MACE-MPA-0 (machine-learned potential) predicts that CuCrS2 (R-3m) (-3% uniaxial strain along [0001], other dimensions held) has an E_strain of 14.54 meV per atom and a uniaxial normal stress (compression negative) of -8.650 GPa. PET-OMAD-S+D3(BJ) (machine-learned potential) gives monoclinic NbTaO5 (P2/m) (-1% biaxial strain parallel to (010)) an E_strain of 3.942 meV per atom and a mean in-plane stress σ∥ (positive = tensile) of -5.395 GPa.